[r²SCAN] AcNi2As2 (I4/mmm), (101) surface, no spin: E_vac − E_F = 4.36 eV